DFT results

| formula | space group | case | functional | remark | result |
|---|---|---|---|---|---|
| HZO (HfZrO4) | Pc | substitutional Si on the Hf site adjacent to substitutional Sr on the Hf site, defect with net charge -2 in the polar orthorhombic polymorph, (001) planes occupied alternately by hafnium and zirconium | r²SCAN | - | Bader charge of one O atom 1.3 Å from the defect center -1.52 e; Bader charge of one O atom 1.8 Å from the defect center -1.52 e; Bader charge of one O atom 2.2 Å from the defect center -1.51 e; Bader charge of one O atom 2.6 Å from the defect center -1.33 e; average Bader charge of 2 O atoms 2.8 Å from the defect center -1.32 e; Bader charge of one O atom 3.2 Å from the defect center -1.32 e |
| α-cristobalite SiO2(101) with 4.9 Q³ silanols/nm² | - | O atom (bonded to W; one of 2 alike) of intact adsorbed WO2Cl2, adsorbate coverage of 0.61 per nm² | r²SCAN on r²SCAN+rVV10 geometries | - | Bader effective charge of oxygen in the ground state -0.79 e; atoms-in-molecules (AIM) charge on O with the core vacancy present and its charge counted -0.50 e; adsorbate's uptake of Bader electrons in response to core ionisation (overstates the charge transfer) 0.11 |
| zinc-blende ZnS(110), with one H2S for each top Zn, a third of them split into SH and H | - | O atom (bonded to Mo; accepting an H bond from S; one of 2 alike) of intact adsorbed MoO2Cl2, coverage 0.82 per nm² | r²SCAN on r²SCAN+rVV10 geometries | the surface is metastable, as it has a lower form | Bader effective charge of oxygen in the ground state -0.86 e; initial-state ΔBE(O 1s) range across like atoms (max − min) 0.11 eV |
| an extra O atom in amorphous Hf41Si11N48 | - | in one cell, at the highest saddle of the easiest endless path, with nearby atoms Si 1.61, Hf 2.38, Hf 2.43, Hf 2.52 Å away | r²SCAN | a learned potential made the glass | QTAIM charge on O -1.57 e; approximate partial volume of O 3.5 Å^3; largest displacement magnitude among host atoms (on Si) 0.49 Å |
| monoclinic zirconia | P21/c | substitutional Al on the Zr site adjacent to substitutional Ga on the Zr site, charge 0, atom: O with 1 O at 1.50 Å and 1 Al at 1.86 Å, 1.9 Å from the defect | r²SCAN | - | ground-state partial charge on oxygen from Bader analysis -0.79 e; Bader charge difference Δq of O (defective minus pristine crystal) 0.51 e |
| sapphire (alumina) | - | substitutional C on the Al site adjacent to substitutional Ge on the Al site, net charge 0 e | r²SCAN | - | average Bader charge of 3 O atoms 1.9 Å from the defect center (lower-valued of 2 types at that distance) -1.53 e; q_Bader(O) at 1.9 Å from the defect centre (mean of 3 atoms, higher-valued of 2 distinct sets there) -1.40 e; Bader charge of one Al atom 2.6 Å from the defect center 2.52 e; average Bader charge of 3 O atoms 3.6 Å from the defect center -1.56 e; Bader charge of one Al atom 3.9 Å from the defect center 2.51 e; average Bader charge of 3 O atoms 3.9 Å from the defect center -1.68 e |
| InGaZnO4 (amorphous, 6.9 surface OH per nm²) | - | surface O atom (bonded to Ga, and to Hf of the adsorbate; 0.5 Å below the adsorbate-free surface's top heavy atom) beside the adsorbed product of the step O-Hf(NMe2)3* + H2O → O-Hf(NMe2)2(OH)* + HNMe2 (earlier: Hf(NMe2)4 binds at O-H and loses NMe2 as HNMe2), adsorbate coverage of 0.86 per nm² | r²SCAN on r²SCAN+rVV10 geometries | one small patch, and a learned potential made the glass; the surface is metastable, as it has a lower form; the product may have lower forms | Bader effective charge of oxygen in the ground state -1.25 e; atoms-in-molecules (AIM) charge on O with the core vacancy present and its charge counted -0.74 e |
| silicon carbide (SiC) | P63mc | O on Si's site at the triple Shockley stacking fault (5,3) on (0001), 4H polytype, Zhdanov stacking sequence running towards the silicon face, in the 0 charge state | r²SCAN (VASP) | - | oxygen Bader net charge at the nearest site to the fault plane -0.7 e; d_min(O–C) at the site closest to the fault plane 1.609 Å; O off-site displacement (site nearest the fault plane) 0.38 Å; net atomic charge of O from Bader analysis, far from the fault -0.7 e; distance from O to its nearest C neighbor in the bulk-like region far from the fault 1.609 Å; off-site shift Δr(O) at a site remote from the fault 0.38 Å |
| hydroxylated wz-ZnO(0001) (5.6 μ-OH nm⁻²) | - | surface O atom (bonded to H and 2 Zn; donating an H bond to O; 0.2 Å above the adsorbate-free surface's top heavy atom; one of 2 alike) beside intact adsorbed N2H4, adsorbate coverage of 0.92 per nm² | r²SCAN on r²SCAN+rVV10 geometries | the slab has an unscreened polarization field; a bond of the surface opens | Bader effective charge of oxygen in the ground state -1.30 e; atoms-in-molecules (AIM) charge on O with the core vacancy present and its charge counted -0.81 e; initial-state ΔBE(O 1s) range across like atoms (max − min) 0.31 eV |
| A-type lanthanum oxide | - | substitutional Ge on the La site adjacent to substitutional Y on the La site, net charge +1 e | r²SCAN | - | Bader charge of one O atom 1.1 Å from the defect center -1.40 e; Bader charge of one O atom 2.0 Å from the defect center -1.34 e; average Bader charge of 2 O atoms 2.7 Å from the defect center -1.40 e; average Bader charge of 2 O atoms 3.0 Å from the defect center -1.35 e; average Bader charge of 2 O atoms 3.2 Å from the defect center -1.45 e; average Bader charge of 2 La atoms 3.2 Å from the defect center 2.10 e |
| rock salt magnesium oxide | - | substitutional Li on the Mg site, net charge -1 e | r²SCAN | - | average Bader charge of 6 O atoms 2.2 Å from the defect center -1.66 e; average Bader charge of 9 Mg atoms 2.9 Å from the defect center 1.67 e; average Bader charge of 2 Mg atoms 4.2 Å from the defect center 1.66 e |
| clean m-HfO2(-111) | - | surface O atom (bonded to 2 Hf, and to Co of the adsorbate; 0.1 Å above the adsorbate-free surface's top heavy atom) beside reacted dicobalt hexacarbonyl tert-butylacetylene (rearranged), adsorbate coverage of 0.76 per nm² | r²SCAN on r²SCAN+rVV10 geometries | other products may be lower | Bader effective charge of oxygen in the ground state -1.23 e |